First-principles data

Ba2Nb2O7 (space group Cmc2_1), substitutional vanadium on the Nb site, 4a position with (x, y, z) = (0, 0.34, 0.45) | r²SCAN with HSE06 band edges | transition level above valence band (0/-1) 3.30 eV | transition level below conduction band (0/-1) 0.96 eV
N2WZn (space group P6_3/mmc), N vacancy defect | r²SCAN with HSE06 band edges | transition level above valence band (+1/0) 0.31 eV | transition level below conduction band (+1/0) 0.65 eV | transition level above valence band (0/-1) 0.47 eV | transition level below conduction band (0/-1) 0.49 eV | transition level above valence band (-1/-2) 0.86 eV | transition level below conduction band (-1/-2) 0.09 eV
cubic yttrium oxide, substitutional Ge on the Y site, lattice site 8a (0 0 0), growth environment most favourable for its incorporation | r²SCAN with HSE06 band edges | formation energy with Fermi level in mid gap 1.37 eV
ZnO, In migration by the vacancy mechanism, wurtzite, on Zn's site, paired with a vacancy of Zn, charge -1 | DFT-HSE06 (remark: this method missed its lab check) | migration barrier (within the (0 0 1) plane) 1.22 eV
CsKS3Zr (space group C2/c), substitutional Tb on the K site | r²SCAN+rVV10 with HSE06 band edges (remark: further charges may be stable) | zero phonon line (hole capture at charge +1) 1.96 eV | relaxation energy (hole capture at charge +1) 0.54 eV | mean phonon energy (hole capture at charge +1) 30 meV | lower bound on the Huang Rhys factor (hole capture at charge +1) 17.8 | classical barrier to nonradiative capture (hole capture at charge +1) 0.94 eV | emission peak if radiative (hole capture at charge +1) 1.42 eV
Ca5Si3(001) surface (space group I4/mcm), top layer Si, then 2 Ca and, on the other side, top layer 2 Ca, then CaSi2 | DFT-r2SCAN | mean surface energy 1.04 J/m² | mean tensile surface stress averaged over directions -0.6 N/m
MgHgCd2Se4 (space group I-42m), (001) surface, ending in half a plane of Cd over 2 Se, from the bulk band edges | r²SCAN+rVV10 | electron affinity 4.63 eV
monoclinic gallium oxide, substitutional Ca on the Ga site next to substitutional Cl on the O site | DFT-HSE06 | binding energy (positive if they attract) (Ca_Ga(+1) + Cl_O(+1) → Ca_Ga–Cl_O(+2)) 0.09 eV | binding energy (positive if they attract) (Ca_Ga(0) + Cl_O(+1) → Ca_Ga–Cl_O(+1)) 0.20 eV | binding energy (positive if they attract) (Ca_Ga(-1) + Cl_O(+1) → Ca_Ga–Cl_O(0)) 0.49 eV